Computed values

- ZrMg (1 0 1) [P4/nmm], film thickness 8.7 Å: r²SCAN theoretical energy band gap 0.00 eV
- BiIn$_4$ (0 1 0) [C2/m], film thickness 9.4 Å: WC (remark: doubtful: it includes the strain energy of another functional's geometry) E$_{surf}$ 0.44 J/m^2
- TiTa5W6 [Immm], (001) surface, 20.3 Å film: PBEsol E$_{surf}$ 3.08 J/m^2
- InY$_2$N [Cmcm]: PBEsol mean density of states in a window of roughly ±0.2 eV centred on E$_F$ 0.653 states/eV per atom
- Ca$_2$TeCl$_2$ [P$\bar{3}$m1], tellurium-site selenium (Se$_{Te}$), 1/6 substitution: r²SCAN substitution energy E$_{sub}$ -0.74 eV
- Sn3Ge5SeTe7 [P1], Al substituting for Ge (site 5 of 5), 1 in 10: MS1 theoretical highest occupied to lowest unoccupied eigenvalue gap 0.000 eV
- TaZr$_2$S$_6$, neutral vacant zirconium site (Va$_{Zr}$) in a sheet, 27 atoms per supercell: mBEEF (remark: doubtful) work function 7.00 eV
- ordered Sn$_{0.5}$Ge$_{3.5}$C (1 0 0) [I$\bar{4}$m2], film thickness 5.6 Å: PBEsol (remark: doubtful: the cells may differ in a second way, such as a distortion that only some of them made, so their differences needn't come from the stated change) mean density of states in a window of roughly ±0.2 eV centred on E$_F$ 0.344 states/eV per atom
- Ag$_8$AuPt$_2$ (0 0 1) [C2/m], film thickness 18.3 Å: r²SCAN work function 4.43 eV
- RuPtO4 [P21/c], (010) surface, 9.0 Å film: HSE06 (remark: doubtful: it includes the strain energy of another functional's geometry) E$_{surf}$ 2.07 J/m^2
- Zn$_2$Au$_4$LaMg (10$\bar{1}$0) [R$\bar{3}$m], film thickness 5.1 Å: PBEsol work function 3.85 eV
- rhombohedral BaTiO3 [R3m], Cd substituting for Ti, 1 in 7: DD-r²SCANH (remark: doubtful: the moment doesn't fit the electron count, so bands are partly filled on this k-mesh) theoretical widest DOS gap near the Fermi level E$_F$ 3.718 eV, theoretical highest occupied to lowest unoccupied eigenvalue gap 0.000 eV, total spin moment m$_s$ of the cell 1.25 μB, largest local spin magnetic moment μ$_{spin}$ 0.127 μB; vs expt.: BaTiO3 (P4mm): band gap 3.3 eV (n-type)
- ZnHgCd$_4$Te$_6$ [R3], neutral mercury antisite on the tellurium site (Hg$_{Te}$) (next to 3 Cd and 1 Zn), 24 atoms per supercell: HSE06 mean outward displacement of first-shell atoms from the defect site -0.019 Å, max. displacement of host atoms 1.029 Å
- Pt$_3$CaB [P$\bar{3}$1m]: r²SCAN+SOC mean density of states in a window of roughly ±0.4 eV centred on E$_F$ 0.287 states/eV per atom
- MgHf2C [R3m]: MS0 mean density of states in a window of roughly ±0.4 eV centred on E$_F$ 0.589 states/eV per atom
- AlZn$_2$AgAu$_4$ [R$\bar{3}$m], neutral gold antisite on the zinc site (Au$_{Zn}$), 32-atom supercell, referenced to the pure elements: r²SCAN E$_f$ 0.40 eV